First-principles data

When ordered In0.5Ga0.5AlO3 (No. 8) (+3% biaxial strain in the (010) plane) is calculated with HSE06@PBE, the calculated minimum direct band gap is 4.326 eV.